crystal & system & method & remark & result \\
\hline
Si0.5Ge0.5(100)-(2×1), with one Cl on each dimer atom & etch step (*GeCl)(*Si)2SiCl + HCl(g) → (*GeCl)(*Si)SiCl2 + *SiH (HCl breaking the Si-Si back bond), at the Si that starts bonded to Cl at 2.05, Si at 2.34, Si at 2.36 and Ge at 2.47 Å, whose 2.36 Å bond breaks, 1.22 nm² cell & rev-vdW-DF2//r²SCAN+rVV10 & r2SCAN+rVV10 missed its lab check on barriers; one random arrangement of the alloy & E$_{act}$ (adsorbed reactants → TS) 1.47 eV; transition-state energy relative to the separated reactants 1.32 eV; reverse barrier 1.40 eV; overall E$_{a}$ (max. rise from any state to a later state) 1.47 eV \\
α-cristobalite SiO2(101) with 4.9 single silanols per nm² & reaction Ta-O-H* + SiH3(NiPr2) → Ta-O-SiH3* + HNiPr2 (next cycle's ligand exchange; following O-H* + TaCl5 → O-TaCl4* + HCl and then O-TaCl4* + H2O → O-TaCl3(OH)* + HCl and then O-TaCl3(OH)* + H2O → O-TaCl2(OH)2* + HCl and then O-TaCl2(OH)2* + H2O → O-TaCl(OH)3* + HCl and then O-TaCl(OH)3* + H2O → O-Ta(OH)4* + HCl; the grafted Ta is bonded to one O and one OH of the surface), 1.63 nm² cell & r²SCAN+rVV10 & this method missed its lab check on barriers; a barrierless path may exist; a higher saddle may lie on the way; the saddle covers only a later part of the step & activation barrier from the start of the path 0.05 eV; transition-state energy relative to the separated reactants -1.02 eV; maximum rise in energy from any state to a later one on the full reaction and desorption profile 0.57 eV \\
Si(001)-(2×1) with SB steps having rebonded edges and H passivation away from the reaction site & reaction In(CH3)3(g) → In(CH3)2* + CH3* (dissociative adsorption) at two neighbouring rebonded atoms at a step's foot (bare Si and bare Si), 4.73 nm² slab cell & RPBE//r²SCAN+rVV10 & r2SCAN+rVV10 missed its lab check on barriers; a barrierless path may exist; a lower path may exist & barrier height referenced to the adsorbed state 0.32 eV; transition-state energy relative to the separated reactants 0.43 eV; reverse barrier 2.89 eV; energetic span of the reaction path (largest rise from any state to a later one) 0.43 eV \\
fluorinated m-ZrO$_{2}$($\bar{1}$11) with 18.0 F/nm² & ligand transfer F* + AlCl(CH3)2 → CH3* + AlFCl(CH3), which hands CH3 to a top Zr atom (originally bonded to 5 F and 3 O; already with 2 CH3 in place of as many F), lateral cell area of 1.33 nm² & HSE06-D3(BJ)//r²SCAN+rVV10 & r2SCAN+rVV10 missed its lab check on barriers; a higher saddle may lie on the way; a surface atom is also pulled from its site; the barrier may be largely the molecule's release from another site; the starting surface has a lower form; the surface is metastable, as it has a lower form & E(TS) − E(adsorbed state) 1.56 eV; transition-state energy relative to the separated reactants 0.07 eV; activation energy of the reverse reaction, measured from the adsorbed products 1.17 eV; effective activation energy E$_{a}$,eff (largest uphill climb from any state to a later one, desorption included) 2.66 eV \\
a-Na$_{2}$Si$_{2}$O$_{5}$ & reaction Na-O + NH3 → Na-NH2 + H-O of one molecule with one Na-O bond, attack at Na in 5-fold O coordination, breaking a typical 2.24 Å bond to O, which has 1 Si and 3 Na nearest neighbors and bond angles of 86°, 116° and 120° with that bond & r²SCAN on r²SCAN+rVV10 geometries & barely checked against measurements; a learned potential made the glass; other bonds change too; probably about 0.2 eV too low, to judge by coupled cluster on molecules; the search is unsure in glasses with a metal; the attacked bond doesn't fully break; a higher saddle may lie on the way & E$_{TS}$ − E(lowest state of the molecule beside the bond) 1.60 eV \\
β-Si3N4(0001) with 6.0 F and 6.0 NH per nm² & ligand transfer F* + AlCl(CH3)2 → CH3* + AlFCl(CH3), which hands CH3 to a top Si atom (originally bonded to 3 N and 1 F), 1.50 nm² cell & ωB97M-V//r²SCAN+rVV10 & r2SCAN+rVV10 missed its lab check on barriers; a higher saddle may lie on the way & E(TS) − E(adsorbed state) 1.80 eV; transition-state energy relative to the separated reactants 0.89 eV; activation energy of the reverse reaction, measured from the adsorbed products 1.67 eV; effective activation energy E$_{a}$,eff (largest uphill climb from any state to a later one, desorption included) 1.80 eV \\
In$_{2}$O$_{3}$(111) (bixbyite, Ia-3, clean surface) & etch step *In + *OH + HF(g) → *In-F + H2O(g) (HF turning OH into H2O; once the site has reacted with 1 HF), periodic slab with a lateral area of 1.78 nm² & HSE06-D3(BJ)//r²SCAN+rVV10 & not checked against measurements; the barrier may be largely the molecule's release from another site & E$_{act}$ (adsorbed reactants → TS) 1.25 eV; transition-state energy relative to the separated reactants 0.07 eV; activation energy of the reverse reaction starting from the adsorbed products 0.58 eV \\
adsorbate-free Pt(111) & reaction Ti(NMe2)4 → Ti(NMe2)3* + NMe2* (dissociative adsorption), 1.07 nm² slab cell & r²SCAN+rVV10 & this method missed its lab check on barriers; a higher saddle may lie on the way; its electronic state is in doubt; other bonds change too; the saddle covers only a later part of the step & barrier height referenced to the adsorbed state 0.64 eV; transition-state energy relative to the separated reactants -2.93 eV; energetic span of the reaction path (largest rise from any state to a later one) 0.64 eV \\